DFT results

hybrid DFT (HSE06) gives the (110) surface of NiAlS2 in I-42d, No. 122 (5.5 Å thick film) a valence band maximum below the vacuum level of 5.82 eV.